Computed values

With r²SCAN, we obtain for V₅Ge (space group Cmmm, orthorhombic) a fractional change in magnetic moment per fractional change in volume of 15.9 and a B of 170 GPa. Calculations on Ca2La7 (space group P-31m) with r²SCAN yield a fractional change in magnetic moment per fractional change in volume of 1.30 and a B of 21.8 GPa. With r²SCAN, we obtain for AgMgLa₄ (space group P4/mmm, tetragonal) a fractional change in magnetic moment per fractional change in volume of 1.34 and a B of 31.6 GPa. Calculations on Mn3PdAl4 (space group Pmmm) with r²SCAN yield a fractional change in magnetic moment per fractional change in volume of 1.14 and a B of 107 GPa. With r²SCAN, we obtain for Pt₈Ni₂Ta (space group C2/m, monoclinic) a fractional change in magnetic moment per fractional change in volume of 2.02 and a B of 240 GPa. With r²SCAN, we obtain for Pt₂RhFe₂ (space group C2/m, monoclinic) a fractional change in magnetic moment per fractional change in volume of 0.39 and a B of 222 GPa. Calculations on Al₂ZnTi₃ (space group P4/mmm, tetragonal) with r²SCAN yield a fractional change in magnetic moment per fractional change in volume of 0.84 and a B of 118 GPa. Calculations on ScCoSr₂O₆ (space group C2/m, monoclinic) with r²SCAN+U yield a fractional change in magnetic moment per fractional change in volume of 0.44 and a B of 161 GPa. With r²SCAN, we obtain for AgRhF6 (space group Fm-3m) a fractional change in magnetic moment per fractional change in volume of 0.13 and a B of 39.1 GPa. Calculations on L12 CrNi3 (space group Pm-3m) with r²SCAN yield a fractional change in magnetic moment per fractional change in volume of 1.82 and a B of 195 GPa. Calculations on Co₉CeSi₄ (space group I4/mcm, tetragonal) with r²SCAN yield a fractional change in magnetic moment per fractional change in volume of 1.48 and a B of 191 GPa. Calculations on Cr₄InNiS₈ (space group F4̄3m, cubic) with r²SCAN yield a fractional change in magnetic moment per fractional change in volume of 0.56 and a B of 87.9 GPa. Calculations on Ru₂VTi (space group Fm3̄m, cubic) with r²SCAN yield a fractional change in magnetic moment per fractional change in volume of 5.08 and a B of 238 GPa. With r²SCAN, we obtain for Ru₂FeZr₃ (space group P4/mmm, tetragonal) a fractional change in magnetic moment per fractional change in volume of 2.83 and a B of 170 GPa. With r²SCAN, we obtain for Zn₂Ni₉Ti (space group P4/mmm, tetragonal) a fractional change in magnetic moment per fractional change in volume of 1.14 and a B of 199 GPa. With r²SCAN, we obtain for AgLa₃C (space group C2/m, monoclinic) a fractional change in magnetic moment per fractional change in volume of 2.51 and a B of 39.6 GPa.